DFT results

compound	symmetry	method	remark	min. optical phonon freq. at Γ (imag. as negative) [cm⁻¹]
graphite (C)	P63/mmc, #194	LDA	doubtful	-63.78